Formula, Case, Functional, Remark, Result
a-InGaZnO4, "Ga atom (bonded to 4 O; 3.02 Å from the defect) at an O vacancy (charge +2; the missing O was bonded to 1 In, 1 Ga and 2 Zn; nearest metals Zn at 2.2 Å, Zn at 2.4 Å, In at 2.4 Å, Ga at 3.0 Å and In at 3.6 Å)", r2SCAN meta-GGA, such values missed their lab check; a learned potential made the glass; includes a lasting rearrangement of the glass, ⁷¹Ga quadrupolar coupling constant C_Q 32.9 MHz; electric-field-gradient (EFG) asymmetry η 0.30
amorphous SiO2 bearing 4.1 OH groups per square nanometer, "N atom (in C11H24N3Zr; bonded to H, 2 C and Zr; donating an H bond to O) of reacted ZrCp(NMe2)3 (turned into C11H24N3Zr (with H from the slab, on O)), coverage 0.69 per nm²", r2SCAN+rVV10, "one small patch, and a learned potential made the glass; the surface is metastable, as it has a lower form; other products may be lower", d(N–H) 1.02 Å; d(N–C) 1.47 Å; d(N–Zr) 2.58 Å; r(H···O) as hydrogen-bond donor 2.14 Å; height z (z = 0 at the top heavy atom of the adsorbate-free surface) 0.5 Å